Computed values

Task: estimate the hybrid DFT (HSE06) result for RbAgPS3 (P-1, no. 2).
Answer: computed least direct gap 3.36 eV and computed band gap with spin-orbit coupling 3.24 eV